crystal & symmetry & theory & calculated smallest direct gap [eV] \\
\hline
ordered In0.25Ga0.25Al0.5Sb & Cm & DD-r2SCANH & 1.048 \\